## NaCuC2 [P4/mmm], -2% equibiaxial strain in (110)
r²SCAN results
remark: without LO-TO splitting
highest Γ-point phonon frequency: 2069 cm-1